{"compound": "VOsPt2", "space_group": "P4/mmm", "method": "DFT (r2SCAN)", "magnetization M [μB per atom]": 0.13}